PET-MAD-S 1.6+D3(BJ) (machine-learned potential) predicts that Li5NCl2 in #166 (under 3 GPa) (remark: without LO-TO splitting) has a highest Γ-point phonon frequency of 751 1/cm.